First-principles data

Task: estimate the DFT (r2SCAN) result for ordered Mg₀.₅Hg₀.₅S [No. 166] ((0001) in-plane biaxial strain of +1%, no out-of-plane cell relaxation).
Answer: lowest ω_opt(Γ) (< 0 if imaginary) 84.15 1/cm, ⟨ε_∞⟩ 5.287, static refractive index n(0) averaged over directions 2.299 and birefringence Δn (n_e − n_o) 0.808

Task: estimate the PBEsol+DMFT result for Mg₂TiPb [No. 12].
Answer: largest long-lived d-shell local moment in the paramagnetic state 0.850 Bohr magnetons, largest instantaneous d-shell moment m_inst 1.945 Bohr magnetons and quasi-particle mass in units of the bare band mass 1.757

Task: estimate the DFT (r2SCAN) result for Y₂Sc₃N₅ [No. 160].
Answer: E_form -1.7 eV/atom

Q: What does DFT (r2SCAN) give for SiNbC2 [I41/amd]?
A: The computed E_g is 0.0 eV.